{"compound": "Fe-Co-Pt compound Fe2Co3Pt", "space_group": "#65", "system": "-1.6% biaxial strain in the (100) plane", "method": "DFT (PBEsol)", "maximum first-shell bond length around platinum [angstrom]": 2.847, "strain along the (100) plane normal [%]": 1.076}
{"compound": "MoS3SeW", "space_group": "#156", "system": "-1.5% biaxial strain in the (0001) plane", "method": "GFN1-xTB (tight binding)", "remark": "doubtful: it relaxed to a cell whose proportions differ from the given one's by over 8%", "theoretical VBM–CBM gap [eV]": 0.97}
{"compound": "W2SSeTe2", "space_group": "P3m1", "system": "at 0.5 GPa", "method": "r2SCAN+rVV10", "cell volume per atom [Å3/atom]": 22.0}
{"compound": "AsS3Tl3", "space_group": "#160", "method": "GLLB-SC", "conduction-band effective mass [m_e]": 0.38}
{"compound": "bismuth scandate", "space_group": "#161", "system": "-1.5% biaxial strain in the (0001) plane, other dimensions held", "method": "mBJ", "hole effective mass (harmonic mean over directions) [m_e]": 1.924}
{"compound": "Al3InN2As2", "space_group": "P3m1", "system": "P3m1 order with 28% unlike pairs", "method": "DFT (PBE)", "volumetric mass density [g cm⁻³]": 4.373, "mean nearest-neighbour distance [angstrom]": 2.124, "unit-cell parameter a [angstrom]": 3.643, "c-axis length [angstrom]": 24.68}
{"compound": "chromium vanadate", "space_group": "#113", "system": "+2.4% biaxial strain in the (100) plane", "method": "DFT (PBE)", "net spin moment [μB/atom]": 0.50}
{"compound": "zinc-blende barium sulfide", "method": "r2SCAN meta-GGA", "theoretical VBM–CBM gap [eV]": 3.07, "experiment": "BaS (Fm-3m): band gap 4.0 eV"}
{"compound": "W5Nb", "space_group": "Cmmm", "method": "DFT (PBEsol)", "cell volume per atom [Å3/atom]": 16.0}
{"compound": "Ti-Co-Cu-Al compound TiCoCuAl", "space_group": "#99", "method": "vdW-DF-cx", "DOS near EF (about ±0.2 eV) [states/eV per atom]": 0.684, "mean Fermi velocity ⟨vF⟩ [10⁵ m/s]": 3.077}
{"compound": "CdHgSeTe", "space_group": "#156", "system": "-1.5% uniaxial strain along [0001]", "method": "DFT (PBEsol)", "unit-cell parameter a [angstrom]": 4.482, "c-axis length [angstrom]": 7.191, "volumetric mass density [g cm⁻³]": 6.898, "mean nearest-neighbour distance [angstrom]": 2.693, "min. Hg–1NN distance [angstrom]": 2.657, "maximum first-shell bond length around mercury [angstrom]": 2.777}
{"compound": "AsIn3Sb2", "space_group": "#119", "system": "+2.25% biaxial strain in the (001) plane, other dimensions held", "method": "PET-MAD-S 1.6 (machine-learned potential)", "min. optical phonon freq. at Γ (imag. as negative) [cm^-1]": 44.04}
{"compound": "gallium aluminum arsenide Ga3AlAs4", "space_group": "#156", "system": "+1.2% uniaxial strain along [0001]", "method": "PBE0", "theoretical VBM–CBM gap [eV]": 1.96, "experiment": "Ga0.75Al0.25As (alloy, F-43m): band gap 1.81 eV (film, 300 K, direct, reflectivity)"}
{"compound": "RuIrO4", "space_group": "Cmmm", "method": "DFT (PBEsol)", "DOS near EF (about ±0.2 eV) [states/eV per atom]": 0.465}
{"compound": "Sc2Se2Te", "space_group": "#119", "method": "RPBE", "remark": "doubtful: the cell is unstable against strain in DFT", "elastic modulus C44 [GPa]": 10.61, "Poisson's ratio νH in the Hill approximation": 0.353, "vL (polycrystal) [km/s]": 4.066, "transverse sound velocity vt of the polycrystalline aggregate [km/s]": 1.936, "Debye temperature ΘD from the average sound velocity [K]": 207.9}
{"compound": "vacancy-ordered double perovskite cesium hafnium iodide", "system": "+3% biaxial strain in the (110) plane, other dimensions held", "method": "DFT (PBEsol)", "theoretical VBM–CBM gap [eV]": 2.06}